Simulation summary

formula & system & theory & remark & transition level above valence band of amorphous InGaZnO4 (+2/0) [eV] \\
\hline
O vacancy with added N near the amorphous Al$_{2}$O$_{3}$/amorphous InGaZnO$_{4}$ interface & 1.2 angstroms inside the Al$_{2}$O$_{3}$ (amorphous) from interface 1 & HSE06 & one site in one model; the glass itself may hold the carrier; includes a wider rearrangement of the stack; this method missed its lab check & 1.84 \\